Calculated properties

DFT-PBEsol predicts that BaCaZn (P4/mmm) has a formation energy from the elements of -0.11 eV/atom.
PET-OMAD-S+D3(BJ) (machine-learned potential) predicts that a substitutional Sb impurity at the Te site (site 2 of 2) in Cd₄STe₃ (Pmm2) (substituted fraction x = 1/12) has a ΔE_sub of 1.36 eV.
PBEsol+DMFT gives AlB2-type TiB2 (P6/mmm) a largest local d moment surviving at long times in the paramagnet of 0.014 Bohr magnetons and a maximum instantaneous local moment of a d shell of 1.551 Bohr magnetons.
DFT-HSE06 gives CeRuSn(010) surface (C2/m) (4.8 Å thick film) a calculated energy band gap of 0.00 eV.